Computed values

anatase-type TiO$_{2}$ doped with 2 Ti-site Ga and 2 O-site Cl per 8 formula units, most stable configuration found, fully relaxed cell, P21 symmetry by r2SCAN+rVV10 (remark: not checked against measurements; the anatase cell is probably only metastable) => share of O in the valence band edge 0.93, share of Ti in the conduction band edge 0.97
W(001)/orthorhombic Hf$_{0.5}$Zr$_{0.5}$O$_{2}$/W(001) stack with 6.0 extra O atoms per nm², Hf atom (bonded to 6 O at 1.95 to 2.74 Å and 1 F at 2.23 Å; bonded to the added F; 3.2 Å into the orthorhombic Hf0.5Zr0.5O2 from the electrode's outer plane that the polarization points away from) at F on O's site (1.9 Å into the orthorhombic Hf0.5Zr0.5O2 from the electrode's outer plane that the polarization points away from) in a stack by r2SCAN ΔSCF (remark: atoms' shifts narrowly missed their lab check; one small model of the interface; the stack has a lower, rebuilt form; the frozen core made Hf's shifts 21% too large in test molecules) => core-level Hf 4f binding-energy shift (relative to the same atom without the defect) 0.01 eV
post-reaction complex for the gas-phase ligand metathesis TiBr$_{4}$ + AlH$_{3}$ → TiHBr$_{3}$ + AlH$_{2}$Br, spin multiplicity 1 by r2SCAN-D4//ωB97X-D3(BJ) (remark: not checked against measurements) => enthalpy at 298 K relative to the separated reactants -75.4 kJ/mol
the gas-phase ion-pair formation e⁻ + MoCpCl(CO) → MoCp(CO)⁺ + Cl⁻ + e⁻ by r2SCAN-D4//ωB97X-D3(BJ) (remark: not checked against measurements) => thermochemical threshold energy at 0 K 7.52 eV
homogeneous gas-phase silylation step SnCl$_{2}$ + Si$_{2}$H$_{6}$ → Sn(SiH$_{3}$)Cl + SiH$_{3}$Cl by transition-state theory with Eckart tunneling on CCSD(T)//ωB97X-D3(BJ) (remark: not checked against measurements; its basis overbinds saddles with such heavy atoms, so the barrier is probably too low) => log10 of the rate constant in cm³ molecule⁻¹ s⁻¹ (100 °C, high-pressure limit) -31.9, log10 of the rate constant in cm³ molecule⁻¹ s⁻¹ (200 °C, high-pressure limit) -28.2, log10 of the rate constant in cm³ molecule⁻¹ s⁻¹ (300 °C, high-pressure limit) -25.8, log10 of the rate constant in cm³ molecule⁻¹ s⁻¹ (400 °C, high-pressure limit) -24.0
aqueous cleavage of the Si-N bond of Si(OPO(OH)2)(OH)2-NHSiH3 (a cluster model of nitride in phosphoric acid) by water (helped by H3PO4), microsolvated by 3 extra waters, 1 mol/L etchant, associative route by ωB97M-V/SMD//B3LYP-D4 (remark: this method missed its lab check) => electronic energy of the reactant complex relative to the separated reactants -72.1 kJ/mol, electronic energy of the first transition state relative to the separated reactants (Si-O forms) -63.5 kJ/mol, electronic energy of the first intermediate relative to the separated reactants (adduct) -88.9 kJ/mol, electronic energy of the second transition state relative to the separated reactants (H transfer) -81.3 kJ/mol, electronic energy of the second intermediate relative to the separated reactants (adduct) -85.9 kJ/mol, electronic energy of the third transition state relative to the separated reactants (Si-N breaks) -71.0 kJ/mol
Hf$_{2}$Pt$_{3}$ (space group I4/mmm), after r2SCAN structural relaxation by r2SCAN + spin-orbit coupling (remark: the lattice has imaginary phonons at 295 K in one or more functionals) => ballistic conductance per area (across the (001) plane) 0.390 ×10¹⁵ S/m², ballistic conductance per area (across the (100) plane) 0.579 ×10¹⁵ S/m², ballistic conductance per area (across the (110) plane) 0.619 ×10¹⁵ S/m², ballistic conductance per area (across the (101) plane) 0.575 ×10¹⁵ S/m², ballistic conductance per area (across the (111) plane) 0.616 ×10¹⁵ S/m²
a-In–Ga–Zn–O with cation ratio In:Ga:Zn = 2:1:1, Zn atom (bonded to 4 O; 3.80 Å from the defect) at interstitial H (charge -1; as H on metal; nearest metals Zn at 1.7 Å, In at 2.0 Å, Ga at 2.7 Å, In at 3.2 Å and In at 3.3 Å) by r2SCAN meta-GGA (remark: not checked against measurements; a learned potential made the glass; usually not the lowest form at this charge; without the cell's charged background, about 0.2 eV higher per unit of positive charge; with the core hole its sign may differ) => initial-state Zn 1s binding-energy shift (relative to its element's mean in the defect-free film) 0.15 eV, initial-state Zn 1s binding-energy shift (relative to the same atom without the defect) -0.04 eV